gas-phase dissociative ionization e⁻ + AlH3(NHMe2) → AlH2(NHMe2)⁺ + H + 2 e⁻ by CCSD(T)//ωB97X-D3(BJ) (remark: not checked against measurements) => thermochemical threshold energy at 0 K 9.05 eV
Cl⁺ fragment ion production via e⁻ + SnCl₂(CO) → SnCl(CO) + Cl⁺ + 2e⁻ in the gas phase by PBE0-D3(BJ)//ωB97X-D3(BJ) (remark: not checked against measurements) => thermochemical threshold energy at 0 K 16.73 eV
the gas-phase dissociative ionization e⁻ + SnOI → SnO⁺ + I + 2 e⁻ by B2GP-PLYP-D3(BJ)//ωB97X-D3(BJ) (remark: not checked against measurements) => thermochemical threshold energy at 0 K 10.33 eV
gas-phase dissociative electron attachment e⁻ + WCp(CO)2 → W(CO)2 + Cp⁻ by PBE0-D3(BJ)//ωB97X-D3(BJ) (remark: not checked against measurements; a ground state's spin is unsure) => thermochemical threshold energy at 0 K 3.10 eV
gas-phase dissociative electron attachment e⁻ + InHMe2 → InMe2⁻ + H by B2GP-PLYP-D3(BJ)//ωB97X-D3(BJ) (remark: not checked against measurements) => thermochemical threshold energy at 0 K 1.68 eV
the gas-phase dissociative ionization e⁻ + Ir(OMe)3 → Ir(OMe)2 + OCH3⁺ (rearranged) + 2 e⁻ by r2SCAN-D4//ωB97X-D3(BJ) (remark: not checked against measurements; a ground state's spin is unsure) => thermochemical threshold energy at 0 K 10.25 eV
reaction AlFI(g) + e⁻ → AlI⁺(g) + F⁻(g) + e⁻ by B2GP-PLYP-D3(BJ)//ωB97X-D3(BJ) (remark: not checked against measurements) => thermochemical threshold energy at 0 K 9.97 eV
gas-phase electron-impact dissociative ionization e + GaFCl₂ → GaFCl⁺ + Cl + 2e by CCSD(T)//ωB97X-D3(BJ) (remark: not checked against measurements) => thermochemical threshold energy at 0 K 12.78 eV
Cl⁺ fragment ion production via e⁻ + MoCl₂(NH₂) → MoCl(NH₂) + Cl⁺ + 2e⁻ in the gas phase by r2SCAN-D4//ωB97X-D3(BJ) (remark: not checked against measurements) => thermochemical threshold energy at 0 K 17.28 eV
F⁺ fragment ion production via e⁻ + ZrF₄(CO) → ZrF₃(CO) + F⁺ + 2e⁻ in the gas phase by ωB97M-V//ωB97X-D3(BJ) (remark: not checked against measurements) => thermochemical threshold energy at 0 K 23.94 eV
the gas-phase dissociative electron attachment e⁻ + CF2=CFCH=CH2 → CH2CCFCF2⁻ + H, parent molecule: 1,1,2-trifluoro-1,3-butadiene by ωB97M-V//ωB97X-D3(BJ) (remark: not checked against measurements) => thermochemical threshold energy at 0 K 3.01 eV
gas-phase dissociative electron attachment e⁻ + Si(OMe)3(OAc) → Si(OMe)2(OAc) + OCH3⁻ by B2GP-PLYP-D3(BJ)//ωB97X-D3(BJ) (remark: not checked against measurements) => thermochemical threshold energy at 0 K 3.53 eV